Simulation summary

With r2SCAN meta-GGA, we obtain for Cl₅RhSn [P2₁, monoclinic] a formation energy of -1.0 eV/atom. With r2SCAN meta-GGA, we obtain for BiO₄V [P2₁3, cubic] a formation energy of -2.1 eV/atom. With r2SCAN+rVV10, we obtain for Cu₃Te₄Ti [P4̄2m, tetragonal] a formation energy of -0.3 eV/atom. Calculations on K2SbAsF10 [P1] with r2SCAN+rVV10 yield a formation energy of -2.7 eV/atom. Calculations on Tl3Nb2Se4 [R-3m] with r2SCAN+rVV10 yield a formation energy of -0.7 eV/atom. Calculations on CrNi₁₄Si [Pmmm, orthorhombic] with r2SCAN meta-GGA yield a formation energy of -0.1 eV/atom. Calculations on NiO₄W [P2/c, monoclinic] with r2SCAN+rVV10 yield a formation energy of -2.0 eV/atom. Experimentally, NiO4W (P2/c) has a formation enthalpy of -1128 kJ/mol (298 K). Calculations on Cs₈FH₇S₄Se₃ [Pm, monoclinic] with r2SCAN+rVV10 yield a formation energy of -1.1 eV/atom. With r2SCAN+rVV10, we obtain for Rb₃SbTe₄ [I4̄3m, cubic] a formation energy of -0.8 eV/atom. With r2SCAN meta-GGA, we obtain for N₁₂OP₆Zn₄ [I4̄3m, cubic] a formation energy of -0.7 eV/atom. Calculations on ZrSi2 [Cmcm] with r2SCAN meta-GGA yield a formation energy of -0.7 eV/atom. Measurements on ZrSi2 (Cmcm) find a formation enthalpy of -159.4 kJ/mol (orthorhombic, 298 K). Calculations on Al₂Be₂O₁₁Sm₄ [C2, monoclinic] with r2SCAN meta-GGA yield a formation energy of -3.5 eV/atom.